rev-vdW-DF2 predicts that MoCp(CO)2(NO) adsorbed on Mo(110) precovered with 4.6 O per nm² (1.75 nm² cell) has a net Bader charge on the adsorbate of -2.72 e, a work function change on adsorption of -0.52 eV and a highest harmonic wavenumber of the adsorbate of 3159 cm-1.